Ti (titanium) (P63/mmc, hexagonal), P_i migration
functional: RPBE on rescaled r2SCAN geometries
remark: not checked against measurements; reaching this path from the most stable site may cost more
migration barrier for 3D diffusion without ZPE correction: 1.09 eV
migration energy Em for three-dimensional diffusion including r2SCAN ZPE: 1.06 eV

non-crystalline In–Ga–Zn oxide with [In]:[Ga]:[Zn] = 2:1:2, O atom (neighbours Zn at 2.09 Å (which has 4 O), In at 2.22 Å (5 O), In at 2.23 Å (5 O), In at 2.34 Å (7 O)), non-defective cell, melt-quench realization 5
functional: LAK ΔSCF on r2SCAN geometries
remark: not checked against measurements; a learned potential made the glass
oxygen 1s core-level binding energy minus its mean value in the film without defects: 0.00 eV

alpha-aluminum oxide (R-3c, rhombohedral), substitutional Ga impurity at the Al site paired with an Al vacancy, charge 0, spin 3/2, about C1 symmetry, nucleus: Al with 6 O at 1.82 to 1.98 Å, 4.69 Å from the atom with the most spin, mean of 2 alike
functional: PBEsol on HSE06 geometries
remark: a state with opposed spins is lower; the ground state is unsure
aluminum-27 nuclear quadrupole coupling eQV_zz/h: 3.30 MHz
N↑ − N↓ in the atom's Voronoi cell: -0.003 electrons

the reaction AlH(N(CH3)3)* → AlH* + N(CH3)3* on Al-terminated D023-ZrAl3(110)
functional: harmonic transition-state theory on optB88-vdW//rev-vdW-DF2
remark: the same calculation in rev-vdW-DF2 missed its lab check on barriers
200 °C forward rate constant, log10(k/s⁻¹): 7.2
300 °C forward rate constant, log10(k/s⁻¹): 8.3
400 °C forward rate constant, log10(k/s⁻¹): 9.1
lg(k_rev/s⁻¹) at 300 °C, site-normalised, unit coverages: 7.1